r²SCAN gives Na2MgSn [P63/mmc] a shear modulus of 21 GPa and a Young's modulus of 50 GPa.
r²SCAN predicts that AgCu3 [P4/nmm] has a shear modulus of 33 GPa and a Young's modulus of 91 GPa.
r²SCAN predicts that As4Sc5Te [Immm] has a shear modulus of 59 GPa and a Young's modulus of 143 GPa.
r2SCAN+rVV10 predicts that CuSnIrS4 [P4122] has a shear modulus of 50 GPa and a Young's modulus of 129 GPa.
r²SCAN gives YSc2O4 [Pm] a shear modulus of 95 GPa and a Young's modulus of 240 GPa.
r2SCAN+rVV10 gives Cu2HgSSe3Sn [Cm] a shear modulus of 21 GPa and a Young's modulus of 58 GPa.
r2SCAN+rVV10 predicts that TeSe2 [P-3m1] has a shear modulus of 19 GPa and a Young's modulus of 47 GPa.
r²SCAN gives Al2Co3Si [P4/mmm] a shear modulus of 115 GPa and a Young's modulus of 290 GPa.
r²SCAN gives GeOSc [P4/nmm] a shear modulus of 51 GPa and a Young's modulus of 132 GPa.
r²SCAN predicts that INaNiO6 [P312] has a shear modulus of 41 GPa and a Young's modulus of 102 GPa.
r²SCAN predicts that B2Mn2Si [Cmmm] has a shear modulus of 128 GPa and a Young's modulus of 309 GPa.
r²SCAN predicts that B6Co12Pr [R-3m] has a shear modulus of 122 GPa and a Young's modulus of 306 GPa.
r²SCAN gives Dy2MgO6Ti [P2_1/c] a shear modulus of 99 GPa and a Young's modulus of 251 GPa.
r²SCAN gives Na3O16Ti8 [Pm] a shear modulus of 79 GPa and a Young's modulus of 201 GPa.
r²SCAN gives Rb3Ag3P2 [R-3m] a shear modulus of 10 GPa and a Young's modulus of 27 GPa.
r²SCAN gives Cu3Ga5Sr2 [Ibam] a shear modulus of 35 GPa and a Young's modulus of 90 GPa.
r2SCAN+rVV10 predicts that Sr4Se3S [R-3m] has a shear modulus of 32 GPa and a Young's modulus of 79 GPa.
r2SCAN+rVV10 predicts that Ag6Ca3Sn5 [Immm] has a shear modulus of 29 GPa and a Young's modulus of 76 GPa.
r²SCAN predicts that Ca3InN3 [P63/m] has a shear modulus of 52 GPa and a Young's modulus of 129 GPa.
r2SCAN+rVV10 predicts that BeClH [Cmc2_1] has a shear modulus of 17 GPa and a Young's modulus of 40 GPa.
r²SCAN gives Dy2Fe15Co2C [C2/m] a shear modulus of 75 GPa and a Young's modulus of 191 GPa.
r²SCAN gives C3La2Ni5 [P4/mbm] a shear modulus of 53 GPa and a Young's modulus of 143 GPa.
r2SCAN+rVV10 gives O6Sn5 [P2_1/c] a shear modulus of 29 GPa and a Young's modulus of 67 GPa.
r²SCAN predicts that Cs3O4Os [I4/mmm] has a shear modulus of 16 GPa and a Young's modulus of 41 GPa.